First-principles data

1. monoclinic AlNbO4: r²SCAN+rVV10 holes' least distance to the next band, among the states near their edge 0.10 eV, hole mass in the lightest direction 3.07 mₑ, hole mass in the heaviest direction 6.11 mₑ, distance from the holes' edge to the other spin's 0.00 eV, holes' distance to the next band at their edge 0.33 eV
2. Be4TeO7 [F-43m, No. 216]: a calculation of effective masses (r²SCAN on HSE06's structure, without spin-orbit coupling) holes' least distance to the next band, among the states near their edge 0.00 eV, hole mass in the lightest direction 2.57 mₑ, hole mass in the heaviest direction 2.57 mₑ, distance from the holes' edge to the other spin's 0.00 eV, holes' distance to the next band at their edge 0.00 eV
3. BaSr2Y2Cu2PtO10 [Cm, No. 8]: r²SCAN+rVV10 holes' least distance to the next band, among the states near their edge 0.24 eV, hole mass in the lightest direction 3.16 mₑ, hole mass in the heaviest direction 45.67 mₑ, distance from the holes' edge to the other spin's 0.04 eV, holes' distance to the next band at their edge 0.61 eV
4. BaHfN2 [P4/nmm]: DFT-r2SCAN holes' least distance to the next band, among the states near their edge 0.00 eV, hole mass in the lightest direction 0.61 mₑ, hole mass in the heaviest direction 3.59 mₑ, distance from the holes' edge to the other spin's 0.00 eV, holes' distance to the next band at their edge 0.00 eV